Compound & Space group & System & Method & Remark & Result \\
\hline
tau-MnAl & P4/mmm & Au substituting for Mn, 1 in 16 & DFT-r2SCAN & - & a-axis lattice constant 2.722 angstrom; doped-site bond distance d$_{avg}$, averaged over the 12 nearest neighbours 2.727 angstrom; relative change in mean atomic volume 1.665 % \\
L12 Cu$_3$Pd & Pm$\bar{3}$m & Ir at the Cu position, substituted fraction x = 1/24 & DFT-HSE06 & - & density of states N(E) averaged over approximately E$_F$ ± 0.4 eV 0.285 states/eV per atom \\
cobalt(II) bromide & P$\bar{3}$m1 & ultrathin sheet, 4-layer & r²SCAN+rVV10 & - & E$_{vac}$ − E$_{CBM}$ 5.2 eV \\
Ca2In2Bi3 & - & (001) film, about 10 Å thick ({0001} on the underlying hexagonal axes) & DFT-PBEsol & - & density of states N(E) averaged over approximately E$_F$ ± 0.2 eV 0.471 states/eV per atom \\
Ca$_6$Ba(10$\bar{1}$0) & R$\bar{3}$ & 14.2 Å thick film & optPBE-vdW & - & work function Φ 2.8 eV \\
Pb$_3$SrTe$_4$ & Cmmm & neutral Sr-site vacancy, 32-atom simulation cell, with respect to the elemental phases & DFT-PBEsol & - & energy of formation 5.0 eV \\
Ba2AlBiO6 & Fm-3m & - & SG4 & - & Voigt–Reuss–Hill shear modulus 90.84 GPa; E$_{Hill}$ 223.9 GPa; C$_{11}$ 237.1 GPa; C$_{12}$ 90.72 GPa; C$_{44}$ 105.0 GPa; Poisson's ratio (Voigt–Reuss–Hill average) 0.233 \\
Ga$_3$Co$_4$Hf$_2$(010) & C2/m & 4.3 Å thick film & DFT-HSE06 & - & net magnetic moment μ 0.4 Bohr magnetons per atom \\
PbNaCsF$_6$ & P312 & neutral F-site vacancy, 27-atom simulation cell, with respect to the elemental phases & DFT-PBEsol & - & energy of formation 3.1 eV \\
Ba4AgIn & P4/mmm & Cd substituting for Ag, 1 in 4 & r²SCAN+SOC & - & density of states N(E) averaged over approximately E$_F$ ± 0.4 eV 0.971 states/eV per atom \\
Ti$_2$MnO$_4$ & I4$_1$/amd & neutral Ti-site vacancy, 28-atom supercell & DFT-PBEsol & - & avg. 1NN radial relaxation around the defect (+ outward, − inward) 0.176 angstrom; largest displacement magnitude among host-lattice atoms 0.250 angstrom \\
In$_7$P$_6$Sb & R3m & neutral P self-interstitial, 42-atom simulation cell, with respect to the elemental phases & DFT-r2SCAN & - & energy of formation 2.5 eV \\
ordered YSc$_{1.5}$In$_{0.5}$N$_3$ & P2/m & - & DFT-r2SCAN & - & a-axis lattice constant 5.738 angstrom; cell parameter along the b axis 3.307 angstrom; lattice parameter c 8.041 angstrom \\
Ca3Pt2In3 & P31m & Ir substituting for Pt, 1 in 6 & mBEEF & doubtful: it includes the strain energy of another functional's geometry & substitution energy E$_{sub}$ 1.5 eV \\
ordered AlP$_{0.25}$As$_{0.25}$Sb$_{0.5}$(11$\bar{2}$0) & P3m1 & 10.3 Å thick film & HISS & - & theoretical minimum direct band gap 2.029 eV \\
Nb$_2$TiGe & Cmcm & - & DFT-HSE06 & - & average volume per atom 17 Å3/atom \\
AsP$_3$ & - & Te at the As position in a sheet, substituted fraction x = 1/12 & HSE12s & - & theoretical largest energy gap near the Fermi level 1.314 eV; theoretical E$_{LUMO}$ − E$_{HOMO}$ 1.314 eV; total magnetization of the cell 1 Bohr magnetons; largest local spin magnetic moment μ$_{spin}$ 0.352 Bohr magnetons \\
CrSb$_3$S$_8$ & R$\bar{3}$m & - & DFT-r2SCAN & - & net magnetic moment μ 0.2 Bohr magnetons per atom \\
TlOsO$_3$ & R$\bar{3}$ & neutral O-site vacancy, 40-atom simulation cell, with respect to the elemental phases & MACE-MPA-0 (machine-learned potential) & - & energy of formation 2.8 eV \\
NiPdCaP$_2$ & - & (100)-oriented slab, ≈8 Å thick, Ca → La substitution at the outermost Ca sites & DFT-PBEsol & - & theoretical energy band gap 0.0 eV \\
Ta$_2$TiGe$_6$ & C222 & - & DFT-PBEsol & - & bulk modulus B$_0$ 155 GPa \\
YAlCO & R-3m & - & MACE-MPA-0 (machine-learned potential) & without LO-TO splitting & highest Γ-point phonon frequency 653 cm-1 \\
Zn$_2$IrTi & F$\bar{4}$3m & Ta at the Ti position, substituted fraction x = 1/8 & PBEsol+DMFT & - & maximum PM-phase persistent d-shell moment 0.243 Bohr magnetons; largest instantaneous d-shell magnetic moment 1.653 Bohr magnetons \\
NiScMg(10$\bar{1}$0) & P$\bar{6}$2m & 12.1 Å thick film & DFT-HSE06 & doubtful: it includes the strain energy of another functional's geometry & surface energy σ 1.2 J m-2 \\
TiRh5Ga4 & P4/mmm & (110) surface, 6.2 Å film & HSE12s & - & density of states N(E) averaged over approximately E$_F$ ± 0.2 eV 0.408 states/eV per atom \\
SnSbAs$_2$ & R3m & Cd at the Sb position, substituted fraction x = 1/7 & r²SCAN+rVV10 & - & substitution energy E$_{sub}$ -0.1 eV \\
MoZrTi$_2$C$_4$ & R3m & Lu at the Zr position, substituted fraction x = 1/4 & r²SCAN+SOC & - & substitution energy E$_{sub}$ 0.7 eV \\
InSr$_2$As$_2$ & Cc & neutral H interstitial, 30-atom supercell & DFT-HSE06 & - & density of states N(E) averaged over approximately E$_F$ ± 0.4 eV 0.135 states/eV per atom \\
Ba$_2$GeSe$_4$ & P2$_1$/m & Te at the Se position (site 2 of 3), substituted fraction x = 1/16 & DFT-HSE06 & doubtful: it includes the strain energy of another functional's geometry & substitution energy E$_{sub}$ 0.5 eV \\
lithium manganese(III) oxide & Fddd & neutral O self-interstitial, 32-atom simulation cell, with respect to the elemental phases & SOGGA & doubtful: it includes the strain energy of another functional's geometry & energy of formation 1.7 eV \\
Ga$_2$PdRu(110) & P4/mmm & 10.8 Å thick film & WC & doubtful: it includes the strain energy of another functional's geometry & surface energy σ 1.5 J m-2 \\
RhKRb$_2$Cl$_6$ & P$\bar{3}$m1 & Te at the Cl position, substituted fraction x = 1/18 & DFT-PBEsol & - & total magnetization of the cell 1 Bohr magnetons; largest local spin magnetic moment μ$_{spin}$ 0.360 Bohr magnetons \\